Si(001)-(2×1) surface terminated with hydrogen except at the reaction site, gain peak (mostly the antisymmetric stretch of H bonded to B and Si) in the infrared difference spectrum (after less before, reacting groups only, field normal to the surface, 20 cm-1 line width) of the step B2H6(g) → BH3* + BH3(g) (at the two atoms of one dimer (bare Si and bare Ge)), 2.4 nm² supercell by r²SCAN+rVV10 (remark: not checked against measurements; the product may have lower forms) → gain in integrated IR intensity per cell, taken as that of one line of matching height 3.4 km/mol
antiferroelectric ZrPbO3, Bi-for-Zr substitution (Bi_Zr) by G0W0@r²SCAN + r²SCAN relaxation energies (remark: spin-orbit coupling matters here, and is left out; the host's gap is unsure; not converged with the cell's size; not checked against measurements) → (3−/−) thermodynamic transition level above the valence band edge 3.72 eV
third transition state in the aqueous cleavage of the Si-Si bond of SiH2(NH2)-SiH3 (a cluster model of silicon-rich nitride) by OH⁻, 3 further explicit waters, etchant at 1 mol/L, associative path; at this point: H transfer by ωB97M-V/SMD//B3LYP-D4 → q_IAO(central Si) 1.30 e, IAO charge on the leaving Si -0.03 e
reaction Ti(CH3)2Cp2(g) + SiH3CH3(g) → TiSi(s) + 16/7 CpH(g) + H2(g) + 11/7 CH4(g) by optB88-vdW//rev-vdW-DF2 (remark: this method missed its lab check, putting depositions too far uphill) → reaction energy from total electronic energies 0.55 eV, Gibbs free energy change at 200 °C for gaseous reactants and products each at 1 bar -1.29 eV, Gibbs free energy change at 300 °C for gaseous reactants and products each at 1 bar -1.65 eV, Gibbs free energy change at 400 °C for gaseous reactants and products each at 1 bar -2.00 eV
gaseous MoH(CH2CHCHCH2)2(OH) by ωB97X-D3(BJ) → permanent electric dipole moment (μ) 1.57 D
bimolecular gas-phase addition step HBr + WO2Cl2 → WO(OH)BrCl2 by ωB97M-V//ωB97X-D3(BJ) (remark: not checked against measurements) → enthalpy of reaction at 298 K -35.0 kJ/mol, Δ_rG(100 °C, 1 bar) 15.0 kJ/mol, Δ_rG(200 °C, 1 bar) 28.7 kJ/mol, Δ_rG(300 °C, 1 bar) 42.4 kJ/mol, Δ_rG(400 °C, 1 bar) 55.9 kJ/mol
rutile TiO2 supercell of 16 formula units containing 1 titanium vacancy and 4 P substituting for Ti, lowest-energy ordering found, stress-free lattice, symmetry P1, ideal rutile axes chosen so that a ≤ b, single domain, mechanically clamped response at 0 K by r²SCAN+rVV10 with PBEsol's Born charges and ε∞ (remark: this method missed its lab check; the rutile cell can't hold a distortion that may lower it; the cell is polar, so this may be a frozen ferroelectric's response; undoped rutile TiO2 comes out much too soft) → effective k value along a over ±1 MV/cm 32.5, dielectric polarisation induced along a by a 1 MV cm⁻¹ field in the lower-permittivity sense 2.78 μC/cm2, energy storage density at 1 MV/cm along the a axis, in the stiffer sense 1.39 J/cm³, P(1 MV/cm) − P(0) along a in the softer sense 2.80 μC/cm2, stored energy density at 1 MV/cm along a (softer field polarity) 1.40 J/cm³
wurtzite ZnO(10-10) with 6.0 H/nm² adsorbed on the bare surface, removal of one surface atom as H2O(g), surface unit cell of 1.34 nm² by RPBE//r²SCAN+rVV10 (remark: not checked against measurements; an upper bound) → E_rem, lowest value among the sites found, any ligands sourced from the surface 0.76 eV
AlMe2(OiPr) adsorbed on fluorinated bixbyite In2O3(111), with 3.4 bridging F per nm², undissociated, 0.56 molecules/nm² by r²SCAN+rVV10 (remark: at best metastable, as a reacted form is lower in r2SCAN+rVV10) → shortest interfacial O-In bond, adsorbate O to substrate In 2.15 Å, shortest interfacial Al-O bond, adsorbate Al to substrate O 1.86 Å, largest Δr(Al–O) upon adsorption 0.134 Å, largest Δr(Al–C) upon adsorption 0.023 Å, largest Δr(C–O) upon adsorption 0.018 Å
α-cristobalite SiO2(101) with 4.9 single silanols per nm², band of the rock of CH3 bonded to Hf (the higher in wavenumber of 2 such; one mode per cell) at the reacting site after the step O-H* + HfCp2Me2 → O-Hf(C5H5)2Me* + CH4, 1.6 nm² cell by r²SCAN+rVV10 (remark: the product may have lower forms) → portion of the band attributable to the stated motion 80 %
TiN(111) with a full monolayer of NH in the next-layer N positions, reaction N-H* + ZrCp(NMe2)3 → N-Zr(C5H5)(NMe2)2* + HNMe2 (first ligand exchange), surface cell area 0.93 nm² by r²SCAN+rVV10 (remark: this method missed its lab check on barriers; a lower path may exist; crowded by its periodic images; includes a rearrangement after desorption) → overall activation energy, largest rise from any state to a later one, with desorption included 1.47 eV
Si vacancy near the pseudomorphic Si/Si0.75Ge0.25(001) interface, 7.4 Å into Si from interface 1, 4-fold Si-coordinated site by HSE06 (remark: one site in one model) → total spin magnetization in charge state +1 1 Bohr magnetons, d_min(Si–Si) across the vacancy, q = +1 3.73 Å, Hirshfeld spin on the main spin-bearing atom, Si, q = +1 0.39 Bohr magnetons
Ti2N in P42/mnm, Fe on Ti's site, rich limits set by the pure elements or spontaneous vacancies, ignoring other compounds by optB86b-vdW on r²SCAN geometries (remark: not checked against measurements) → Fe impurity formation energy in the Ti-rich limit, referenced to bulk Fe 2.14 eV, Fe impurity formation energy in the N-rich limit, referenced to bulk Fe -0.03 eV
HfN in No. 225, bound P–vacancy pair, with the vacancy on the Hf site,, nearest neighbors of P: 1 N by RPBE on rescaled r²SCAN geometries (remark: not checked against measurements; the small cell strains the interstitial, raising its energy) → binding energy of interstitial phosphorus to the vacancy excluding ZPE (positive for attraction) 2.20 eV, P–vacancy binding energy (relative to interstitial P, positive for attraction, with r2SCAN ZPE correction) 2.23 eV
amorphous In-Ga-Zn oxide (In:Ga:Zn = 5:1:6), O atom (bonded to 3 In and 1 Zn; 3.70 Å from the defect) at an O vacancy holding two H (charge 0; as two H on metals; the missing O was bonded to 1 In and 2 Zn; nearest metals Zn at 1.9 Å, In at 2.1 Å, Zn at 2.1 Å, Zn at 2.8 Å and Zn at 3.0 Å) by r2SCAN (remark: such values missed their lab check; a learned potential made the glass; includes a lasting rearrangement of the glass) → oxygen-17 quadrupolar coupling C_Q 2.83 MHz, η_Q 0.28
β-Si3N4 (0001) slab with 6.0 surface NH2 and 6.0 surface NH per square nanometer, etch step (*N)2(*NH)Si(NH2) + HCl(g) + H2O(g) → (*N)2(*NH)SiCl + H2O(g) + NH3(g) (HCl replacing NH2, with H2O as the proton's relay), surface unit cell of 1.50 nm² by r²SCAN+rVV10 (remark: the saddle covers only a later part of the step) → ZPE correction to the activation energy from the adsorbed state -0.04 eV, zero-point vibrational energy correction to the TS energy, with separated reactants as the zero of energy 0.23 eV